When the neutral Cu vacancy in Cu₄TiS₄ (space group No. 121) (Wyckoff position 4e at (0, 0, 0.26), Cu-rich limit) is calculated with r2SCAN meta-GGA, the defect formation energy without geometry optimisation is 0.80 eV. When the (20-1) surface of Y4Al2O9 (space group P21/c) (ending in half a plane of AlO2 over half a plane of Y4O5, half a plane of AlO2 and AlO2, from the bulk band edges) is calculated with r2SCAN meta-GGA, the E_vac − E_CBM is 1.2 eV. We ran r²SCAN+rVV10 on the (100) surface of SrPdPtBi2 (space group P21/m) (ending in Bi over SrPdBi) and found that its workfunction is 3.9 eV. When the (110) surface of beta-B2O3 (space group Cmc21) (ending in BO over O, from the bulk band edges) is calculated with HSE06 hybrid DFT, the E_vac − E_VBM is 9.2 eV. We ran r²SCAN+U on the (110) surface of MnTi2O4 (space group I41/a) (ending in O over Ti2O2, from the bulk band edges) and found that its E_vac − E_CBM is 2.9 eV. When KTiCl₃(011̄) (space group No. 1) (K₂Cl₃ termination above K, from the bulk band edges) is calculated with r²SCAN+U+rVV10, the E_vac − E_VBM is 3.7 eV. We ran HSE06 hybrid DFT on the (10-10) surface of LaCuO2 (space group P63/mmc) (ending in CuO2 over 2 La, from the bulk band edges) and found that its E_vac − E_VBM is 5.7 eV. When the (10-14) surface of TlLuSe2 (space group R-3m) (ending in Se over TlLu, from the bulk band edges) is calculated with r²SCAN+rVV10, the E_vac − E_VBM is 4.2 eV. When Sc₂WO₆(100) (space group No. 136) (O termination above 2 O, from the bulk band edges) is calculated with r2SCAN meta-GGA, the E_vac − E_VBM is 7.8 eV. We ran r²SCAN with HSE06 band edges on the Y vacancy in Y₂OS₂ (space group No. 14) (4e Wyckoff site, (x, y, z) = (0.08, 0.14, 0.32)) (remark: further charges may be stable) and found that its full width at half maximum of the emission band at 300 K for electron capture at charge -2 is 0.46 eV. We ran r²SCAN+rVV10 with HSE06 band edges on the Zr vacancy in 1T-zirconium(IV) selenide (space group No. 164) and found that its no-phonon line energy for electron trapping by the defect in charge state -1 is 0.59 eV, its d_FC (electron capture, initial charge state -1) is 0.19 eV, its vertical emission energy for radiative electron capture by the -1 state is 0.40 eV and its full width at half maximum of the emission band at 300 K for electron capture at charge -1 is 0.23 eV. We ran HSE06 hybrid DFT on orthorhombic bismuth orthotantalate(101) (Bi termination above O, from the bulk band edges) and found that its E_vac − E_VBM is 6.5 eV. We ran r²SCAN+U+rVV10 on monoclinic MnC₂O₄·2H₂O(201̄) (MnC₂O₄ termination above 2 H, from the bulk band edges) and found that its E_vac − E_VBM is 5.6 eV. We ran r²SCAN+rVV10 on the (10-12) surface of CaMg2Sb2 (space group P-3m1) (ending in Sb over Mg) and found that its theoretical surface bandgap E_g is 1.14 eV. We ran DD-RSH-CAM on the H interstitial in PbTi₂O₆ (space group No. 12) and found that its donor level (1+/0) above E_v is 2.83 eV and its donor level (1+/0) below E_c is 0.00 eV. When O migration by the vacancy mechanism in WSe2 (space group P63/mmc) (bulk 2H, on Se's site, paired with a vacancy of Se, charge 0) is calculated with HSE06 hybrid DFT, the E_mig within the (0 0 1) plane is 3.55 eV and the energy at the top of the highest solute-atom jump is 3.55 eV.